Compound  System  Method  Remark  Result
non-crystalline SiO2 with 4.1 surface OH groups per square nanometer  MoCl5 adsorbed on a full inhibitor layer of tris(dimethylamino)(methyl)silane (bound by SiMe(NMe2)3 + H* → SiC5H15N2* + C2H7N; 1.4 per nm²), 1.45 nm² cell, gas at 10 Pa  transition-state theory on rev-vdW-DF2//r²SCAN+rVV10  not checked against measurements; one patch of a glass that a learned potential made; the adsorbed precursor is ionized, so this holds only at about one per cell; the slab has a lower form; with estimated vibrations  common logarithm of the fraction of sites occupied by the intact molecule at equilibrium at 400 °C, disregarding reactions -8.2
bare Ru(0001) slab  MoCl5 adsorbed on a full inhibitor layer of 3-hexyne (bound by hexyne → C6H9* + ½ H2; 3.2 per nm²), less one molecule per cell,, 1.57 nm² cell, gas at 10 Pa  transition-state theory on optB88-vdW//r²SCAN+rVV10  not checked against measurements; with estimated vibrations  common logarithm of the fraction of sites occupied by the intact molecule at equilibrium at 400 °C, disregarding reactions 0.0
β-Si3N4(0001) with 6.0 OH and 6.0 NH per nm²  dimethylbis(methylcyclopentadienyl)hafnium adsorbed, 1.50 nm² cell, gas at 10 Pa  transition-state theory on HSE06-D3(BJ)//r²SCAN+rVV10  not checked against measurements; the slab has a lower form  common logarithm of the fraction of sites occupied by the intact molecule at equilibrium at 250 °C, disregarding reactions -6.8
non-crystalline HfO2 with 6.7 surface OH groups per square nanometer  HfCl4 adsorbed on a full inhibitor layer of 3-hexyne (bound by hexyne + H* → C6H11*; 2.5 per nm²), less one molecule per cell,, 1.19 nm² cell, gas at 10 Pa  transition-state theory on ωB97M-V//r²SCAN+rVV10  not checked against measurements; one patch of a glass that a learned potential made; with estimated vibrations  common logarithm of the fraction of sites occupied by the intact molecule at equilibrium at 250 °C, disregarding reactions 0.0
non-crystalline TiO2 with 4.1 surface OH groups per square nanometer  RuO4 adsorbed, 1.46 nm² cell, gas at 10 Pa  transition-state theory on rev-vdW-DF2//r²SCAN+rVV10  not checked against measurements; one patch of a glass that a learned potential made  common logarithm of the fraction of sites occupied by the intact molecule at equilibrium at 250 °C, disregarding reactions -8.6
TiN (100), bare  MoCl5 adsorbed on a full inhibitor layer of butylphosphonic acid (bound by BuPO3H2 → PC4H10O3* + ½ H2; 5.6 per nm²), less one molecule per cell,, 1.78 nm² cell, gas at 10 Pa  transition-state theory on rev-vdW-DF2//r²SCAN+rVV10  not checked against measurements; each molecule is taken to wait as the bound ion; the adsorbed precursor is ionized, so this holds only at about one per cell; with estimated vibrations  common logarithm of the fraction of sites occupied by the intact molecule at equilibrium at 400 °C, disregarding reactions -4.4
m-ZrO2(-111) hydroxylated with 4.5 bridging OH nm⁻²  MoCl5 adsorbed on a full inhibitor layer of trimethoxy(propyl)silane (bound by Si(nPr)(OMe)3 + H* → SiC5H13O2* + CH4O; 2.3 per nm²), 1.33 nm² cell, gas at 10 Pa  transition-state theory on r²SCAN+rVV10  not checked against measurements; with estimated vibrations  common logarithm of the fraction of sites occupied by the intact molecule at equilibrium at 400 °C, disregarding reactions -9.9
non-crystalline Al2O3 with 7.2 surface OH groups per square nanometer  butanal adsorbed, 1.11 nm² cell, gas at 10 Pa  transition-state theory on ωB97M-V//r²SCAN+rVV10  not checked against measurements; includes a surface proton's move; one patch of a glass that a learned potential made; the slab has a lower form  common logarithm of the fraction of sites occupied by the intact molecule at equilibrium at 250 °C, disregarding reactions -3.1